DFT results

Crystal  System  Theory  Remark  Result
interstitial N impurity in the subsurface of Rh(211) (stepped)  1.4 N atoms/nm², lowest-energy site within 2.15 Å below the surface  RPBE on rescaled rev-vdW-DF2 geometries  the same calculation in rev-vdW-DF2 missed its lab check on pure metals  absorption energy (N taken from gaseous NH3 minus 3/2 H2, negative if exothermic) 1.78 eV; energy relative to N on the surface 1.35 eV
interstitial B impurity in the subsurface of Ru(101̄5) (stepped)  1.0 B atoms/nm², lowest-energy site within 2.15 Å below the surface  RPBE on rescaled rev-vdW-DF2 geometries  the same calculation in rev-vdW-DF2 missed its lab check on pure metals  absorption energy (B taken from gaseous BH3 minus 3/2 H2, negative if exothermic) -0.69 eV; energy relative to B on the surface 0.91 eV
subsurface interstitial S under the Al-terminated γ-TiAl(110) surface  indices of the four-atom cell, 1.5 S atoms/nm², most stable site up to 2.15 Å deep  BEEF-vdW on rescaled rev-vdW-DF2 geometries  the same calculation in rev-vdW-DF2 missed its lab check on pure metals; metastable, as a structure with a displaced host atom lies lower  absorption energy (S taken from gaseous H2S minus H2, negative if exothermic) 0.32 eV; energy relative to S on the surface 2.43 eV
P at a subsurface interstitial site of Pd(111)  most stable subsurface site at depths of 2.15 to 4.3 Å, 1.7 P per nm²  rev-vdW-DF2  this method missed its lab check on pure metals  absorption energy (P taken from gaseous PH3 minus 3/2 H2, negative if exothermic) -1.17 eV; energy relative to P on the surface 0.86 eV